Q: What does DFT-PBEsol give for ZrTaSi (P4/nmm)?
A: The formation energy is -0.76 eV per atom.

Task: estimate the DFT-PBEsol result for Hf3MoS4Te2Se2 (Cm).
Answer: formation energy -1.04 eV per atom

Task: estimate the DFT (LDA) result for MgTiNi (P4/nmm) (remark: doubtful: it includes the strain energy of another functional's geometry).
Answer: formation energy -0.25 eV per atom

Q: What does DFT-PBEsol give for CdZn3STe3 (Amm2)?
A: The formation energy is -0.46 eV per atom.

Q: What does DFT-PBEsol give for Zn2HgIn3P3S3 (Cm)?
A: The formation energy is -0.38 eV per atom.

Task: estimate the PET-OMat-S (machine-learned potential) result for Co12NiPd3 (P-6m2).
Answer: formation energy 0.05 eV per atom

Task: estimate the PET-OMat-S (machine-learned potential) result for Mg2ZnCdSSe3 (Cm).
Answer: formation energy -0.98 eV per atom

Q: What does rSCAN give for Cd2Ge2PAs3 (C2)?
A: The formation energy is -0.15 eV per atom.

Q: What does DFT-PBEsol give for La12PdAuIn4 (P-62m)?
A: The formation energy is -0.43 eV per atom.

Task: estimate the DFT-r2SCAN result for NbMoO5 (P4/nmm).
Answer: formation energy -2.47 eV per atom

Task: estimate the DFT-r2SCAN result for GaAl4P2Sb2As (C2).
Answer: formation energy -0.43 eV per atom

Task: estimate the DFT-PBEsol result for Cu2In2Se3S (C2).
Answer: formation energy -0.43 eV per atom

Task: estimate the DFT-r2SCAN result for MgNi2In (P63/mmc).
Answer: formation energy -0.15 eV per atom

Task: estimate the DFT-r2SCAN result for monoclinic V6C5 (C2/m).
Answer: formation energy -0.71 eV per atom

Task: estimate the r2SCAN+SOC result for La2PdAl2 (C2/m) (remark: doubtful: it includes the strain energy of another functional's geometry).
Answer: formation energy -0.63 eV per atom

Q: What does DFT (LDA) give for RbAgS3 (C2/c) (remark: doubtful: it includes the strain energy of another functional's geometry)?
A: The formation energy is -0.45 eV per atom.

Q: What does DFT (LDA) give for Ti4Cu3Ag3 (Amm2) (remark: not the ground state; doubtful: it includes the strain energy of another functional's geometry)?
A: The formation energy is 0.06 eV per atom.

Q: What does AM05 give for TiMo3 (Fm-3m)?
A: The formation energy is -0.12 eV per atom.

Task: estimate the optB88-vdW result for CaLaS2 (P4/mmm) (remark: doubtful: it includes the strain energy of another functional's geometry).
Answer: formation energy -2.37 eV per atom

Q: What does DFT-PBEsol give for ordered Cs1.5K1.5As (R-3m)?
A: The formation energy is -0.15 eV per atom.

Task: estimate the DFT (LDA) result for Ag2Cd3HgAl2S8 (Pm) (remark: doubtful: it includes the strain energy of another functional's geometry).
Answer: formation energy -0.67 eV per atom

Q: What does AM05 give for Cs2WOBr3Cl2 (Fmm2) (remark: doubtful: it includes the strain energy of another functional's geometry)?
A: The formation energy is -1.70 eV per atom.

Task: estimate the DFT-r2SCAN result for LaPdBi2 (P4/nmm).
Answer: formation energy -0.81 eV per atom

Task: estimate the MACE-MPA-0 (machine-learned potential) result for HfTiIr4Zn2 (I-4m2).
Answer: formation energy -0.65 eV per atom

Q: What does GAM give for Li2Cd2Ti (P4/m) (remark: doubtful)?
A: The formation energy is 0.13 eV per atom.

Q: What does MACE-MPA-0+D3(BJ) (machine-learned potential) give for ordered In0.8Al0.2As (I-4)?
A: The formation energy is -0.23 eV per atom.

Q: What does PET-OMat-S (machine-learned potential) give for Ru2NiCu5 (P3m1)?
A: The formation energy is 0.15 eV per atom.

Q: What does DFT-PBEsol give for NaCu4S4 (P-3m1)?
A: The formation energy is -0.41 eV per atom.

Q: What does r2SCAN+D3(BJ) give for ZrTi3C2Se2 (P3m1)?
A: The formation energy is -1.31 eV per atom.

Task: estimate the AM05 result for Mg2Zn2SnSiO8 (C2/m) (remark: doubtful: it includes the strain energy of another functional's geometry).
Answer: formation energy -2.07 eV per atom

Q: What does DFT-PBEsol give for Al3Sb2As (Cmcm)?
A: The formation energy is -0.07 eV per atom.

Q: What does PET-OMat-S (machine-learned potential) give for Li2MgCd3Sc2Te8 (C2)?
A: The formation energy is -0.79 eV per atom.